First-principles data

aluminum arsenide (AlAs), (1 1 0) facet | r2SCAN | ΔE_ads of undissociated H2 at the r²SCAN level -0.06 eV
La2SnAs in Cmcm, (111) surface | r2SCAN | ΔE_ads of undissociated H2 at the r²SCAN level -0.17 eV
rhombohedral Sc5SeS4(10-110) surface in No. 166 | r2SCAN | ΔE_ads of undissociated H2 at the r²SCAN level -0.11 eV
BaPb3O4 in P-62c, (10-10) surface | r2SCAN | ΔE_ads of undissociated H2 at the r²SCAN level -0.09 eV
orthorhombic AlTi2O5(1 1 0) surface in No. 63 | r2SCAN | ΔE_ads of undissociated H2 at the r²SCAN level -0.16 eV
Sr2YTaO6 in P21/c, (10-1) surface | r2SCAN | ΔE_ads of undissociated H2 at the r²SCAN level -0.15 eV
L10 FeNi(1 0 1) surface in No. 123 | r2SCAN | ΔE_ads of undissociated H2 at the r²SCAN level -0.15 eV
tetragonal Ba3Ti3O8(0 0 1) surface in No. 123 | r2SCAN | ΔE_ads of undissociated H2 at the r²SCAN level -0.14 eV
cubic ZrRu3C(1 0 0) surface in No. 221 | r2SCAN | ΔE_ads of undissociated H2 at the r²SCAN level -0.24 eV
geikielite (magnesium titanate), (01-12) facet | r2SCAN | ΔE_ads of undissociated H2 at the r²SCAN level -0.15 eV
zircon-type tantalum borate(1 0 0) surface | r2SCAN | ΔE_ads of undissociated H2 at the r²SCAN level -0.13 eV
monoclinic CoTh3Te2(1 0 -1) surface in No. 12 | r2SCAN | ΔE_ads of undissociated H2 at the r²SCAN level -0.30 eV